- orthorhombic TaCl3Br (Immm), neutral Br monovacancy, 30-atom cell, μi = μi(pure element): rVV10 defect formation energy 3.8 eV
- monoclinic Hf3ZrSe6Te2 (P2/m), neutral Hf on the Te site, 24-atom cell, μi = μi(pure element): r²SCAN+D3(BJ) defect formation energy 3.5 eV
- tetragonal Zr4IrGa (I422), neutral Ir monovacancy, 24-atom cell, μi = μi(pure element): r²SCAN defect formation energy 2.8 eV
- cubic YAgPd6O8 (Pm-3), neutral interstitial Pd, 32-atom cell, μi = μi(pure element): LDA (remark: doubtful: it includes the strain energy of another functional's geometry) defect formation energy 2.1 eV
- zinc blende indium phosphide (F-43m), neutral P monovacancy, 32-atom host supercell, In-rich regime: r²SCAN+D3(BJ) (remark: doubtful: it includes the strain energy of another functional's geometry) defect formation energy 2.6 eV
- MnFe3N4 (I-42m), neutral Mn-on-Fe antisite (site 2 of 2), 32-atom cell, from the pure elements: GGA-PBEsol defect formation energy -0.3 eV
- monoclinic WSn3S5Se3 (Cm), neutral W on the Se site (site 2 of 3), 24-atom cell, μi = μi(pure element): SCAN+rVV10 (remark: doubtful: it includes the strain energy of another functional's geometry) defect formation energy 3.9 eV
- cubic Ni3Ga7 (Im-3m), neutral interstitial Ni, 40-atom host supercell, Ga-rich regime: r²SCAN+rVV10 defect formation energy 1.5 eV
- Ga4N3P (I-42m), neutral P vacancy, 32-atom cell, from the pure elements: AM05 (remark: doubtful: it includes the strain energy of another functional's geometry) defect formation energy 2.7 eV
- CaLa2O4 (Fd-3m), neutral La vacancy, 28-atom cell, from the pure elements: MACE-MPA-0 (machine-learned potential) defect formation energy 8.9 eV
- wurtzite-stannite Cu2MnGeS4, neutral H interstitial defect, 32-atom cell, μi = μi(pure element): MS1 (remark: doubtful: it includes the strain energy of another functional's geometry) defect formation energy 0.9 eV
- Mg2Pt3Si (R-3m), neutral Pt-on-Mg antisite, 24-atom cell, from the pure elements: LDA (remark: doubtful: it includes the strain energy of another functional's geometry) defect formation energy 1.6 eV